Computed values

## Br3KMg (Cmcm)
r²SCAN+rVV10 results
bulk modulus: 29 GPa